Computed values

When a neutral Ta interstitial in Ag3TaSe2Te2 (space group Cmm2) (32-atom cell) is calculated with DFT (PBEsol), the maximum host-atom displacement is 0.662 angstrom.

We ran r2SCAN meta-GGA on neutral Xe$_\text{i}$ in CsSrBr$_{3}$ (space group R$\bar{3}$, rhombohedral) (30-atom cell) and found that its maximum host-atom displacement is 0.403 angstrom.

When neutral Sb$_\text{i}$ in La$_{2}$Pd$_{4}$AuSb$_{3}$ (space group P$\bar{4}$m2, tetragonal) (30-atom cell) is calculated with DFT (PBEsol), the maximum host-atom displacement is 1.753 angstrom.

When a neutral Cd interstitial in CdGeTeO6 (space group P312) (27-atom cell) is calculated with HSE06 hybrid DFT, the maximum host-atom displacement is 2.796 angstrom.

We ran r2SCAN meta-GGA on neutral O$_\text{i}$ in Ru$_{5}$Rh$_{4}$Pt (space group Pm, monoclinic) (40-atom cell) and found that its maximum host-atom displacement is 0.271 angstrom.

When a neutral Ga interstitial in InGa3P3Sb (space group Pmm2) (32-atom cell) is calculated with r2SCAN meta-GGA, the maximum host-atom displacement is 0.233 angstrom.

When neutral C$_\text{i}$ in Pd$_{3}$Al (space group I4/mcm, tetragonal) (32-atom cell) is calculated with r2SCAN meta-GGA, the maximum host-atom displacement is 0.206 angstrom.

We ran r2SCAN meta-GGA on neutral In$_\text{i}$ in In$_{2}$Ga$_{2}$S$_{3}$Te (space group Pm, monoclinic) (32-atom cell) and found that its maximum host-atom displacement is 2.725 angstrom.

We ran HSE06 hybrid DFT on a neutral O interstitial in LaBSiO5 (space group P31) (24-atom cell) and found that its maximum host-atom displacement is 0.770 angstrom.

We ran r2SCAN meta-GGA on a neutral H interstitial in Y6SnP2S3 (space group P-1) (36-atom cell) and found that its maximum host-atom displacement is 0.070 angstrom.

When neutral V$_\text{In}$ (site 3 of 8) in Au$_{5}$In$_{8}$Sb$_{2}$ (space group Cm, monoclinic) (45-atom cell) is calculated with r2SCAN meta-GGA, the maximum host-atom displacement is 0.187 angstrom.

When neutral Bi$_\text{La}$ (site 1 of 3) in La$_{7}$Bi$_{3}$N$_{2}$ (space group I4/mmm, tetragonal) (24-atom cell) is calculated with r2SCAN meta-GGA, the maximum host-atom displacement is 0.528 angstrom.

When neutral v$_\text{O}$ (5-fold site) in K$_{2}$BaMnV$_{2}$O$_{8}$ (space group P$\bar{3}$m1, trigonal) (28-atom cell) is calculated with HSE06 hybrid DFT, the maximum host-atom displacement is 0.530 angstrom.

When neutral N$_\text{i}$ in ordered Mn$_{5}$Ge$_{1.5}$Si$_{1.5}$ (space group P$\bar{6}$2m, hexagonal) (32-atom cell) is calculated with r2SCAN meta-GGA, the maximum host-atom displacement is 0.080 angstrom.

We ran r2SCAN meta-GGA on neutral F$_\text{i}$ in Cr$_{3}$GaHfSe$_{8}$ (space group R3m, rhombohedral) (26-atom cell) and found that its maximum host-atom displacement is 0.896 angstrom.

When neutral V$_\text{Ga}$ (site 1 of 2) in Ga$_{2}$NAs (space group Pmc2$_{1}$, orthorhombic) (32-atom cell) is calculated with r2SCAN meta-GGA, the maximum host-atom displacement is 0.478 angstrom.

We ran r2SCAN+D3(BJ) on a neutral B interstitial in VB2F8 (space group C2/m) (33-atom cell) and found that its maximum host-atom displacement is 1.516 angstrom.

When neutral Sn$_\text{i}$ in Pb$_{3}$Sn$_{3}$Se$_{2}$Te$_{4}$ (space group P$\bar{1}$, triclinic) (36-atom cell) is calculated with DFT (PBEsol), the maximum host-atom displacement is 1.385 angstrom.

When neutral Li$_\text{i}$ in La$_{2}$GeS$_{5}$ (space group Pbam, orthorhombic) (32-atom cell) is calculated with r2SCAN meta-GGA, the maximum host-atom displacement is 1.609 angstrom.

When neutral V$_\text{Mn}$ in MnFeAl$_{2}$ (space group Cmcm, orthorhombic) (32-atom cell) is calculated with DFT (PBEsol), the maximum host-atom displacement is 0.132 angstrom.

When neutral B$_\text{i}$ in Sr$_{2}$Pd$_{5}$P$_{2}$ (space group P4/mmm, tetragonal) (36-atom cell) is calculated with r2SCAN meta-GGA, the maximum host-atom displacement is 0.484 angstrom.

We ran DFT (PBEsol) on neutral K$_\text{i}$ in Cu$_{3}$AsS$_{4}$ (space group P$\bar{4}$3m, cubic) (32-atom cell) and found that its maximum host-atom displacement is 1.488 angstrom.

When neutral V$_\text{O}$ (site 1 of 3) in YGaO$_{3}$ (space group C2/c, monoclinic) (40-atom cell) is calculated with HSE06 hybrid DFT, the maximum host-atom displacement is 0.303 angstrom.

We ran r2SCAN meta-GGA on neutral Na$_\text{i}$ in NaSrCuF$_{6}$ (space group P312, trigonal) (27-atom cell) and found that its maximum host-atom displacement is 0.417 angstrom.

When a neutral Si interstitial in Sr2Zn3Al4Si (space group P-4m2) (30-atom cell) is calculated with r2SCAN meta-GGA, the maximum host-atom displacement is 0.545 angstrom.

When neutral F$_\text{i}$ in MgHgZnSe$_{3}$ (space group P3m1, trigonal) (24-atom cell) is calculated with r2SCAN meta-GGA, the maximum host-atom displacement is 0.494 angstrom.

When neutral H$_\text{i}$ in zircon-type ScAsO$_{4}$ (space group I4$_{1}$/amd, tetragonal) (36-atom cell) is calculated with r2SCAN meta-GGA, the maximum host-atom displacement is 0.555 angstrom.

When neutral Ga$_\text{i}$ in Ni$_{6}$ZnGa$_{8}$ (space group R$\bar{3}$, rhombohedral) (30-atom cell) is calculated with r2SCAN meta-GGA, the maximum host-atom displacement is 2.399 angstrom.

We ran r2SCAN meta-GGA on neutral N$_\text{i}$ in SrMg$_{2}$Zn$_{2}$ (space group I4/mmm, tetragonal) (25-atom cell) and found that its maximum host-atom displacement is 0.157 angstrom.

We ran r2SCAN meta-GGA on neutral H$_\text{i}$ in SrBi$_{2}$O$_{6}$ (space group P$\bar{3}$1m, trigonal) (27-atom cell) and found that its maximum host-atom displacement is 0.269 angstrom.

We ran r2SCAN meta-GGA on neutral O$_\text{i}$ in Mg$_{5}$Zn$_{2}$In (space group Fmmm, orthorhombic) (32-atom cell) and found that its maximum host-atom displacement is 0.209 angstrom.

We ran r2SCAN meta-GGA on neutral B$_\text{i}$ in TaMo$_{2}$RuGe$_{8}$ (space group Pm, monoclinic) (24-atom cell) and found that its maximum host-atom displacement is 0.249 angstrom.